Task: estimate the r²SCAN ΔSCF result for a Zn atom (neighbours O at 1.92, 2.00 and 2.08 Å; H at 1.69 Å; nearest metal Ga at 2.99 Å; 1.69 Å from the defect) at an O vacancy holding two H (charge 0; as two H on metals; the missing O was bonded to 1 Ga and 2 Zn; nearest metals Zn at 1.5 Å, Zn at 2.7 Å, Zn at 2.8 Å, Zn at 3.5 Å and Ga at 3.5 Å) in amorphous InGaZnO4 (remark: not checked against measurements; a learned potential made the glass; the structure isn't a minimum in HSE06; includes a lasting rearrangement of the glass).
Answer: core-level Zn 2p binding-energy shift (relative to its element's mean in the defect-free film) 0.13 eV

Q: What does harmonic free energies on r²SCAN+rVV10//rev-vdW-DF2 give for a layer of I adatoms on the Si-terminated HfSi(210) surface (b < c < a setting) (1.07 nm² cell) (remark: not checked against measurements; rough, and ignores reactions)?
A: The equilibrium coverage (200 °C, under 10 Pa of I2) is 6.5 per nm², the equilibrium coverage (300 °C, under 10 Pa of I2) is 6.5 per nm² and the equilibrium coverage (400 °C, under 10 Pa of I2) is 6.5 per nm².

Q: What does transition-state theory on r²SCAN+rVV10 give for the reaction Ge-O + H2 → Ge-H + H-O of one molecule with one Ge-O bond in a-GeO2 (at one 1.75 Å bond picked as typical, with the attacked Ge bonded to 4 O, and the leaving O to 2 Ge at an angle of 132° to the bond) (remark: not checked against measurements; a learned potential made the glass; reducing the cations instead may be far more favourable; no tunnelling or back reaction)?
A: The log10 of the prefactor in s⁻¹ (including the zero-point term, 900 °C) is 9.7.

Task: estimate the PBEsol on r²SCAN+rVV10 geometries result for a free-standing (100) film of 6 cation layers cut from polar orthorhombic (Pca21) ZrO2 (polar axis c, with 2 NH3 taken up on each face per 26 Å² cell) (remark: not checked against measurements; sensitive to the arrangement of H).
Answer: magnitude of the difference between its faces' vacuum levels 0.00 eV

Task: estimate the a mean-field microkinetic model on optB88-vdW//rev-vdW-DF2 (worse than guessing on published processes) result for thermal ALD of Mo on Mo(110) from Mo(PhMe)2, then O2, then CH3OH (doses: 10 Pa for 2 s then 100 Pa for 10 s then 100 Pa for 10 s, with 5 s purges) (remark: this model missed its lab check; the model has no sink for the precursor's carbon, so any that stays limits growth; no sign that the precursor is stable; saturation is unsure, as dense layers rebuild the surface).
Answer: highest temperature of the ALD window (scanned from 50 to 400 °C) 225 °C

Task: estimate the HSE06 on r²SCAN+rVV10 geometries result for a free-standing (001) film of 6 cation layers cut from polar orthorhombic (Pca21) Hf0.5Zr0.5O2 (polar axis c, Hf and Zr in alternate planes, with 1 HF taken up on each face per 26 Å² cell, faces named by its polarization as cut) (remark: not checked against measurements).
Answer: energy of the crystal that it was cut from relative to the bulk monoclinic (P21/c) phase 67.1 meV per cation

Q: What does optB88-vdW//rev-vdW-DF2 give for an adlayer of CH3 on Mo/Si-terminated tetragonal MoSi2(110) (1.25 nm² cell) (remark: not checked against measurements; lies above a mixture of thinner and denser layers in rev-vdW-DF2)?
A: The mean adsorption energy per adsorbate (negative if bound) (3.2 per nm²) is -1.99 eV.

Task: estimate the rev-vdW-DF2 result for the reaction Ti(CH3CH(CH3)O)3(NH3)* → Ti(CH3CH(CH3)O)2(NH3)* + CH3CH(CH3)O* on N/Ti-terminated TiN(100) (remark: this method missed its lab check).
Answer: activation barrier from the adsorbed reactant 1.37 eV